Simulation summary

We ran r²SCAN+rVV10 on the reaction Si-C + CH3OH → Si-OCH3 + H-C of one molecule with one Si-C bond in amorphous SiCN:H with a hydrogen content of 39 at.% (simulation cell Si₃₆N₂₂C₂₈H₅₄) (attack on Si bonded to 3 N and 1 C, cleaving one typical 1.89 Å bond to C that carries 2 H and 2 Si, at 107°, 110° and 115° to that bond) (remark: the glass is a bond-switching model) and found that its zero-point correction to the energy of the molecule beside the bond before it reacts (relative to the free gas and the empty glass) is 0.04 eV, its zero-point correction to the transition-state energy (relative to the free gas and the empty glass) is -0.07 eV and its zero-point correction to the reaction energy (from the free gas and the empty glass) is 0.13 eV.

We ran HSE06-D3(BJ)//r²SCAN+rVV10 on an inhibitor layer of dichlorodimethylsilane (bound by SiMe2Cl2 + H* → SiC2H6Cl* + HCl) on methylated amorphous SiO2 (a model of SiOCH), with 2.8 Si-CH3 and 1.4 OH per nm² (1.45 nm² cell) (remark: r2SCAN+rVV10 missed its lab check on layers' densities and losses; another form might fill its gaps; one patch of a glass that a learned potential made; the slab may have a lower form; this layer may not form) and found that its saturation coverage (until sites run out or further molecules gain over 0.5 eV less than the first) is 0.7 molecules per nm².

When an In atom (bonded to 4 O and 1 H; to 5 O without the defect; 2.06 Å from the defect) at interstitial H (charge -1; as H on metal; nearest metals Zn at 1.6 Å, In at 2.1 Å, Ga at 2.4 Å, Ga at 3.1 Å and Ga at 3.2 Å) in amorphous phase of In-Ga-Zn-O with 1:3:2 cation stoichiometry is calculated with r2SCAN (remark: such values missed their lab check, which had only other elements; a learned potential made the glass; usually not the lowest form at this charge; includes a lasting rearrangement of the glass), the quadrupole coupling C_Q of ¹¹⁵In is -210 MHz and the field-gradient asymmetry η is 0.19.

When polar orthorhombic Pca2₁ HfO₂ with Al on an Hf site paired with a vacant O site at the 180° domain wall on (010) (with tetragonal displacements inverted across the wall and no slip of the polar layers, giving local Pbca order, defect associate of charge +1 occupying (0, 0, 0) and (0.25, -0.25, -0.25) in reduced coordinates of the nonpolar parent, 3-fold coordinated oxygen site, 53 Å² of wall per associate) is calculated with HSE06 on r²SCAN+rVV10 geometries (remark: not checked against measurements; uncorrected for its images' field, which can attract the wall), the binding energy to the wall (positive if they attract) is -0.005 eV and the size of its energy difference between the two domains is 0.735 eV.

We ran RPBE//r²SCAN+rVV10 on the reaction H2 → H* + H* on bare Cu(111) (0.88 nm² cell) (remark: not checked against measurements) and found that its reaction energy (from the separated reactants to the adsorbed products, with the surface annealed) is -0.10 eV.

We ran ωB97M-V//ωB97X-D3(BJ) on the gas-phase dissociation CuCp(PH3)⁺ → Cu(PH3)⁺ + Cp (remark: not checked against measurements) and found that its dissociation energy at 0 K is 2.16 eV.

We ran RPBE//r²SCAN+rVV10 on the reaction In* + 3 F* + 3 SiBr4(g) → In vacancy + InBr3(g) + 3 SiFBr3(g) at a top In atom (originally bonded to 3 O and 3 F) on fluorinated In₂O₃(111) surface of the bixbyite phase at a F coverage of 3.4 nm⁻² (A = 1.78 nm² per surface cell) (remark: r2SCAN+rVV10 missed its lab check on which materials etch) and found that its overall reaction energy per atom removed is 0.19 eV.

We ran PBEsol on r²SCAN+rVV10 geometries on an MFM capacitor at V = 0 (film: Pca21 ZrO₂ (001), both electrodes: WN (0001) with N termination) (8 cation layers, mismatch taken up by straining the NiAs-type WN, abrupt interfaces, no domain walls, P = 0 taken at cubic fluorite) (remark: the same calculation in r2SCAN+rVV10 missed its lab check; the electrode is strained by up to 6.8%; an electrode reconstructed; includes any change in the interface's bonding) and found that its change in the electron barrier on polarization switching (pointing away from the electrode minus toward it) is -1.53 eV.

When an O atom (bonded to 2 In and 1 Ga at 1.86 to 2.19 Å) in underdense amorphous InGaZnO₄ of density 5.24 g/cm³ (pristine structure from quench run 8) is calculated with r²SCAN with semicore states (remark: such values missed their lab check; a learned potential made the glass), the quadrupole coupling C_Q of ¹⁷O is 4.05 MHz.

When a surface O atom (bonded to 3 Hf, and to Hf of the adsorbate; 1.3 Å below the adsorbate-free surface's top heavy atom) beside the adsorbed product of the step O-H* + Hf(OiPr)4 → O-Hf(OiPr)3* + iPrOH on hydroxylated monoclinic HfO2(-111), with 2.3 terminal OH and 2.3 bridging OH per nm² (coverage 0.76 per nm²) is calculated with r²SCAN on r²SCAN+rVV10 geometries (remark: the product may have lower forms), the Bader charge of O (ground state) is -1.36 e and the Bader charge of O (with the core hole, counting its charge) is -0.83 e.

We ran r2SCAN on substitutional N on the O site in amorphous In-Ga-O (In:Ga = 3:1) (remark: a learned potential made the glass; not checked against measurements, and a related check on crystals missed) and found that its standard deviation over sites of the reaction energy of filling the O vacancy (from ½N2, charge +2 when empty and -1 when filled, Fermi level at the conduction band minimum) is 0.67 eV.

We ran r²SCAN-D4//ωB97X-D3(BJ) on gaseous Ru(NH3) (name: ammineruthenium) (remark: the triplet is spin-contaminated, so the true gap may differ much; a ground state's spin is unsure) and found that its electronic energy of the triplet relative to the quintet is 0.06 eV.